{"compound": "PtSSnTe₃", "space_group": "#156", "system": "-0.5% [112̄0] uniaxial strain", "method": "rVV10", "calculated bandgap [eV]": 0.00}
{"compound": "Pb₃Se₂Sn₃Te₄", "space_group": "#12", "method": "PET-MAD-S 1.6 (machine-learned potential)", "heat of formation [eV/atom]": -0.44}
{"compound": "Ge₂Si", "space_group": "#156", "system": "-0.75% biaxial strain parallel to (0001)", "method": "GFN1-xTB (tight binding)", "volume [Å³/atom]": 23.3}
{"compound": "cubic Sr2Si", "space_group": "Fm-3m", "system": "+0.8% biaxial strain in the (001) plane", "method": "HSE06", "calculated direct gap E_g,dir [eV]": 0.771}
{"compound": "wurtzite CdTe", "space_group": "P63mc", "system": "+4.5% shear strain between [11-20] and [1-100]", "method": "PBEsol", "lowest zone-centre optic mode frequency (negative when imaginary) [cm^-1]": 26.15}
{"compound": "ordered Mg₀.₅Zn₀.₅Se", "space_group": "#156", "method": "PBEsol", "CBM effective mass [m0]": 0.13}
{"compound": "PtS₂SeSn", "space_group": "#12", "system": "-1.5% biaxial strain parallel to (010)", "method": "r2SCAN+rVV10", "longest S–X distance (X = first-shell neighbor) [Å]": 2.434, "out-of-plane strain normal to (010) [%]": 0.384}
{"compound": "Al₃AsP₂", "space_group": "#156", "system": "pressure: 2 GPa", "method": "PET-OMat-S (machine-learned potential)", "volume [Å³/atom]": 21.2}
{"compound": "F₆FeMn", "space_group": "#148", "method": "r2SCAN", "remark": "not the ground state", "crystallographic density D_x [g/cc]": 3.590, "avg. NN distance r_NN [Å]": 1.919, "lattice parameter along the a axis [Å]": 5.189, "lattice parameter c [Å]": 13.38, "mean Fe-site bond distance (CN = 6) [Å]": 1.916}
{"compound": "Ba₂FLaO₃", "space_group": "#129", "method": "SevenNet-l3i5+D3(BJ) (machine-learned potential)", "volume [Å³/atom]": 20.9}
{"compound": "GaPtZn₂", "space_group": "#123", "method": "PET-MAD-S 1.6 (machine-learned potential)", "heat of formation [eV/atom]": -0.33}
{"compound": "ordered BaTe₀.₇₅Se₀.₂₅", "space_group": "#221", "system": "at the lattice parameters of Ba₄PoTe₃", "method": "r2SCAN+D3(BJ)", "remark": "without LO-TO splitting", "highest Γ-point phonon frequency [cm^-1]": 101}